DFT results

crystal, system, theory, remark, result
gas-phase reaction IrCl(PF3)2 + SiH4 → IrH(PF3)2 + SiH3Cl, -, ωB97M(2)//PBE0-D3(BJ), not checked against measurements, reaction enthalpy at 298 K 51.1 kJ/mol
the gas-phase reaction TiCp2(OiPr)2 → TiCp2H(OiPr) + Me2CO, -, ωB97M(2)//PBE0-D3(BJ), not checked against measurements, reaction enthalpy at 298 K 124.7 kJ/mol
gas-phase reaction As(OMe)3 + NH3 → As(NH2)(OMe)2 + MeOH, -, PBE0-D3(BJ), not checked against measurements, reaction enthalpy at 298 K 22.2 kJ/mol; reaction entropy at 298 K and 1 bar 13 J/(mol K)
gas-phase reaction GaH2(OH) → GaH + H2O, -, r²SCAN-D4//PBE0-D3(BJ), not checked against measurements, reaction enthalpy at 298 K 145.6 kJ/mol
gas-phase reaction MoO2Br2 + SiH(NH2)3 → MoH(O)(OSi(NH2)3)Br2, second reactant: a molecular model of a hydride on nitride; surface modeled: silicon nitride, ωB97M-V//ωB97X-D3(BJ), "not checked against measurements; the new group bends back onto the metal, which a surface may not allow", reaction enthalpy at 298 K -118.3 kJ/mol; Gibbs energy of reaction at 100 °C and 1 bar -48.1 kJ/mol; Gibbs energy of reaction at 200 °C and 1 bar -28.6 kJ/mol; Gibbs energy of reaction at 300 °C and 1 bar -9.2 kJ/mol; Gibbs energy of reaction at 400 °C and 1 bar 10.1 kJ/mol
gas-phase reaction Zr(MeCp)(OtBu)3 → Zr(MeCp)(OH)(OtBu)2 + Me2C=CH2, -, ωB97M-V//PBE0-D3(BJ), not checked against measurements, reaction enthalpy at 298 K 75.7 kJ/mol; Gibbs energy of reaction at 298 K and 1 bar 22 kJ/mol; Gibbs energy of reaction at 500 K and 1 bar -18 kJ/mol; Gibbs energy of reaction at 700 K and 1 bar -58 kJ/mol
gas-phase reaction ZnH(NMe2) → ZnH2 + MeN=CH2, -, PBE0-D3(BJ), not checked against measurements, reaction enthalpy at 298 K 115.6 kJ/mol; reaction entropy at 298 K and 1 bar 138 J/(mol K)
the gas-phase reaction SiH3Cl → SiH2 + HCl, -, optB88-vdW//PBE0-D3(BJ), not checked against measurements, reaction enthalpy at 298 K 308.1 kJ/mol
reaction of IrCl3 with SiH4 to form Ir(SiH3)Cl2 and HCl in the gas phase, -, PBE0-D3(BJ)//ωB97X-D3(BJ), not checked against measurements; strong spin-orbit coupling is left out, reaction enthalpy at 298 K -89.9 kJ/mol
gas-phase reaction NbEt5 → NbHEt4 + C2H4, -, ωB97M-V//PBE0-D3(BJ), not checked against measurements, reaction enthalpy at 298 K 99.6 kJ/mol; Gibbs energy of reaction at 298 K and 1 bar 49 kJ/mol; Gibbs energy of reaction at 500 K and 1 bar 14 kJ/mol; Gibbs energy of reaction at 700 K and 1 bar -19 kJ/mol
the gas-phase ligand exchange SiHCl3 + Si2H6 → SiH2Cl2 + SiH3SiH2Cl, -, ωB97M-V//ωB97X-D3(BJ), not checked against measurements, reaction enthalpy at 298 K 9.0 kJ/mol; Gibbs energy of reaction at 100 °C and 1 bar 1.6 kJ/mol; Gibbs energy of reaction at 200 °C and 1 bar -0.1 kJ/mol; Gibbs energy of reaction at 300 °C and 1 bar -1.8 kJ/mol; Gibbs energy of reaction at 400 °C and 1 bar -3.4 kJ/mol
the gas-phase reaction TiCp2(NMe2)2 → TiCp2H(NMe2) + MeN=CH2, -, ωB97M-V//PBE0-D3(BJ), not checked against measurements, reaction enthalpy at 298 K 101.3 kJ/mol; Gibbs energy of reaction at 298 K and 1 bar 48 kJ/mol; Gibbs energy of reaction at 500 K and 1 bar 11 kJ/mol; Gibbs energy of reaction at 700 K and 1 bar -26 kJ/mol
the gas-phase reaction CH3CHCCCH2 → CH3CCCCH + H2, -, r²SCAN+rVV10//PBE0-D3(BJ), not checked against measurements, reaction enthalpy at 298 K 147.9 kJ/mol
reaction of Ga(C2H5)3 with N2H4 to form Ga(NH2NH)(C2H5)2 and C2H6 in the gas phase, -, PBE0-D3(BJ)//ωB97X-D3(BJ), -, reaction enthalpy at 298 K -67.6 kJ/mol
the gas-phase reaction SiH3(NEtMe) → SiH2 + HNEtMe, -, ωB97M(2)//PBE0-D3(BJ), not checked against measurements, reaction enthalpy at 298 K 271.2 kJ/mol
gas-phase formation of WClF5 and Al(CH3)2F from WF6 and Al(CH3)2Cl via ligand exchange, -, r²SCAN-D4//ωB97X-D3(BJ), not checked against measurements, reaction enthalpy at 298 K 15.3 kJ/mol
the gas-phase ligand exchange IrF6 + AlH(CH3)2 → IrHF5 + Al(CH3)2F, -, PBE0-D3(BJ)//ωB97X-D3(BJ), not checked against measurements; strong spin-orbit coupling is left out, reaction enthalpy at 298 K -202.9 kJ/mol
the gas-phase reaction InCl2(OEt) → InCl2(OH) + C2H4, -, ωB97M(2)//PBE0-D3(BJ), not checked against measurements, reaction enthalpy at 298 K 55.4 kJ/mol
gas-phase reaction Rh(EtCp)(chd) → Rh(cyclo[CH2CHCHCHCHCH])(EtCp) + H, "chd: 1,3-cyclohexadiene", ωB97M(2)//PBE0-D3(BJ), not checked against measurements, reaction enthalpy at 298 K 352.8 kJ/mol
gas-phase reaction SiH3N(C(CH3)(NCH(CH3)2))(CH(CH3)2) → HiPr-amd + SiH2, "HiPr-amd: N,N'-diisopropylacetamidine", ωB97M-V//PBE0-D3(BJ), not checked against measurements, reaction enthalpy at 298 K 264.0 kJ/mol
the gas-phase ligand exchange Ir(CH2CHCH2)(CO)3 + Al(CH3)3 → Ir(CH3)(CO)3 + Al(CH2CHCH2)(CH3)2, -, PW6B95-D3(BJ)//ωB97X-D3(BJ), not checked against measurements, reaction enthalpy at 298 K 36.7 kJ/mol
gas-phase reaction Al(Me-amd)I2 → Al(CH3NC(CH3)NCH2)I2 + H, "Me-amd: N,N'-dimethylacetamidinate", ωB97M(2)//PBE0-D3(BJ), not checked against measurements, reaction enthalpy at 298 K 376.7 kJ/mol
the gas-phase reaction Hf(CH3)2Cp2 + Si(NH2)4 → Hf(NHSi(NH2)3)(CH3)Cp2 + CH4, second reactant: a molecular model of an amino group; surface modeled: silicon nitride, PBE0-D3(BJ)//ωB97X-D3(BJ), not checked against measurements, reaction enthalpy at 298 K -114.5 kJ/mol
bimolecular gas-phase abstraction step CH3 + IrH(CO)4 → CH4 + Ir(CO)4, -, PW6B95-D3(BJ)//ωB97X-D3(BJ), the same calculation in ωB97M-V missed its lab check on transition metals' reaction enthalpies; strong spin-orbit coupling is left out, reaction enthalpy at 298 K -145.6 kJ/mol